DFT results

Mn2Fe2CoNi11 (space group Pmmm), Cu substituting for Fe, 1 in 4
functional: PBEsol
lattice parameter along the a axis: 3.490 Å
b-axis lattice constant: 6.986 Å
lattice parameter c: 7.021 Å
average distance from the dopant site to its 12 nearest neighbors: 2.471 Å
ΔV_atom/V_atom: -0.143 %

TaMo2Si6 (space group C222, #21), neutral Si vacancy (next to 2 Mo, 5 Si and 3 Ta), 36-atom host supercell, chemical potentials taken from the elemental phases
functional: PBEsol
energy of formation: 2.25 eV

TaWAu, (100) film, about 8 Å thick, with Ag for the outermost Au
functional: PBEsol
DOS near E_F (about ±0.2 eV): 0.765 states/eV per atom

NbPdSi (space group Pnma, #62), Pb on the Nb site, 12.5% Pb doping
functional: PBEsol
DOS near E_F (about ±0.4 eV): 0.599 states/eV per atom